Computed values

Crystal; System; Functional; Remark; Result
Cl transfer to the surface (SiCl₄* → SiCl₃* + Cl*) on the Si-terminated Mo₃Si(110) slab with a preadsorbed O layer of 8.9 atoms nm⁻²; 1.35 nm² cell; harmonic transition-state theory on optB88-vdW//rev-vdW-DF2; "the same calculation in rev-vdW-DF2 missed its lab check on clean surfaces' barriers; the layer has a lower arrangement that the search missed; the layer rearranges into a higher form than its reference, and a lower one may exist"; "log10 of the forward rate coefficient in s⁻¹ at 200 °C -1.7; log10 of the forward rate coefficient in s⁻¹ at 300 °C 0.7; log10 of the forward rate coefficient in s⁻¹ at 400 °C 2.4; log10 of the reactive sticking coefficient at 300 °C, neglecting site blocking by the layer -9.9"
reaction Rh(MeCp)(chd)* + O* → Rh(chd)* + cyclo[C(CH3)(O)CHCHCHCH]* on Rh(100); chd: 1,3-cyclohexadiene; harmonic transition-state theory on RPBE//rev-vdW-DF2; "an adsorbed state has a lower form, perhaps behind a barrier; the path may rise further; only an estimate, as no saddle converged"; "log10(kf/s⁻¹) at 200 °C, per site at unit coverages 6.2; log10(kf/s⁻¹) at 300 °C, per site at unit coverages 7.2; log10(kf/s⁻¹) at 400 °C, per site at unit coverages 7.8"
reaction Ru(acac)2(CO)2* → Ru(acac)2(CO)* + CO* on Ru(0001) precovered with 5.7 NH per nm²; 1.59 nm² cell, acac: acetylacetonate; harmonic transition-state theory on optB88-vdW//rev-vdW-DF2; "the same calculation in rev-vdW-DF2 missed its lab check on clean surfaces' barriers; may be too fast, as any rise to the separated fragments isn't counted"; "log10 of the forward rate coefficient in s⁻¹ at 200 °C 9.8; log10 of the forward rate coefficient in s⁻¹ at 300 °C 10.2; log10 of the forward rate coefficient in s⁻¹ at 400 °C 10.5"
SiHCl₃* → SiCl₃* + H* step on a NiSi(111) slab with Ni/Si termination and 1.9 acac per nm² already adsorbed; 1.54 nm² cell, acac: acetylacetonate; harmonic transition-state theory on optB88-vdW//rev-vdW-DF2; "the same calculation in rev-vdW-DF2 missed its lab check on clean surfaces' barriers; may be too fast, as any rise to the separated fragments isn't counted"; "log10 of the forward rate coefficient in s⁻¹ at 200 °C 6.6; log10 of the forward rate coefficient in s⁻¹ at 300 °C 7.5; log10 of the forward rate coefficient in s⁻¹ at 400 °C 8.1; log10 of the reactive sticking coefficient at 300 °C, neglecting site blocking by the layer -3.3"
CH₂CNH* → CH₂CN* + H* on the Al-terminated NiAl(100) surface; -; harmonic transition-state theory on optB88-vdW//rev-vdW-DF2; the same calculation in rev-vdW-DF2 missed its lab check on barriers; "log10 of the forward rate coefficient in s⁻¹ at 200 °C 1.0; log10 of the forward rate coefficient in s⁻¹ at 300 °C 3.1; log10 of the forward rate coefficient in s⁻¹ at 400 °C 4.7; log10 of the reverse rate coefficient in s⁻¹ per surface site at 300 °C, for unit coverages of the reacting species -0.9; log10 of the fraction of gas-phase collisions with the surface that lead to reaction at 300 °C 0.0"
H₂O* → OH* + H*, Al/Cu-terminated θ-CuAl₂(101); -; harmonic transition-state theory on optB88-vdW//rev-vdW-DF2; the same calculation in rev-vdW-DF2 missed its lab check on barriers; "log10 of the forward rate coefficient in s⁻¹ at 200 °C 10.2; log10 of the forward rate coefficient in s⁻¹ at 300 °C 10.6; log10 of the forward rate coefficient in s⁻¹ at 400 °C 11.0; log10 of the reverse rate coefficient in s⁻¹ per surface site at 300 °C, for unit coverages of the reacting species 1.7; log10 of the fraction of gas-phase collisions with the surface that lead to reaction at 300 °C -0.6"
NH₃* → NH₂* + H* on the Sc/Si-terminated ScSi(010) surface (lattice constants c < a < b); -; harmonic transition-state theory on rev-vdW-DF2; this method missed its lab check on barriers; "log10 of the forward rate coefficient in s⁻¹ at 200 °C 2.9; log10 of the forward rate coefficient in s⁻¹ at 300 °C 4.5; log10 of the forward rate coefficient in s⁻¹ at 400 °C 5.7; log10 of the reverse rate coefficient in s⁻¹ per surface site at 300 °C, for unit coverages of the reacting species -1.9; log10 of the fraction of gas-phase collisions with the surface that lead to reaction at 300 °C -1.7"
the reaction HfH(NH)F* → HfHF* + NH* on Hf/N-terminated HfN(100); -; harmonic transition-state theory on rev-vdW-DF2; this method missed its lab check on barriers; "log10 of the forward rate coefficient in s⁻¹ at 200 °C -12.5; log10 of the forward rate coefficient in s⁻¹ at 300 °C -8.1; log10 of the forward rate coefficient in s⁻¹ at 400 °C -5.0; log10 of the reverse rate coefficient in s⁻¹ per surface site at 300 °C, for unit coverages of the reacting species 8.2"
cleavage of AlHCl* into AlCl* + H* on a D0₂₃ ZrAl₃(110) slab terminated by Al; -; harmonic transition-state theory on optB88-vdW//rev-vdW-DF2; the same calculation in rev-vdW-DF2 missed its lab check on barriers; "log10 of the forward rate coefficient in s⁻¹ at 200 °C 10.8; log10 of the forward rate coefficient in s⁻¹ at 300 °C 11.3; log10 of the forward rate coefficient in s⁻¹ at 400 °C 11.6; log10 of the reverse rate coefficient in s⁻¹ per surface site at 300 °C, for unit coverages of the reacting species 12.1"
reaction Ir(MeCp)(cod)* → Ir(cyclo[CCH2CH2CHCHCH2CH2CH])(MeCp)* + H* on Ir(211) precovered with 7.7 O per nm²; 1.82 nm² cell, cod: 1,5-cyclooctadiene; harmonic transition-state theory on RPBE//rev-vdW-DF2; "an adsorbed state may be short-lived; may be too fast, as any rise to the separated fragments isn't counted"; "log10 of the forward rate coefficient in s⁻¹ at 200 °C -42.0; log10 of the forward rate coefficient in s⁻¹ at 300 °C -33.0; log10 of the forward rate coefficient in s⁻¹ at 400 °C -26.7"
the reaction TiBr4* → TiBr3* + Br* on Al-terminated γ-TiAl(110) precovered with 17.5 Al per nm²; 1.37 nm² cell; harmonic transition-state theory on RPBE//rev-vdW-DF2; may be too fast, as any rise to the separated fragments isn't counted; "log10 of the forward rate coefficient in s⁻¹ at 200 °C 11.4; log10 of the forward rate coefficient in s⁻¹ at 300 °C 11.7; log10 of the forward rate coefficient in s⁻¹ at 400 °C 11.9; log10 of the fraction of gas-phase collisions with the surface that lead to reaction at 300 °C -2.7"
the reaction Ta((CH3)3CN)(N(CH3)2)(NH3)* → Ta((CH3)3CN)(N(CH3)2)(NH2)* + H* on N-terminated ε-TaN(10-11); -; harmonic transition-state theory on rev-vdW-DF2; this method missed its lab check on barriers; "log10 of the forward rate coefficient in s⁻¹ at 200 °C 8.3; log10 of the forward rate coefficient in s⁻¹ at 300 °C 9.0; log10 of the forward rate coefficient in s⁻¹ at 400 °C 9.6; log10 of the reverse rate coefficient in s⁻¹ per surface site at 300 °C, for unit coverages of the reacting species -4.2"